First-principles data

Ni2PtIrSi2 [No. 99]
functional: vdW-DF3-opt2
calculated bandgap energy: 0.00 eV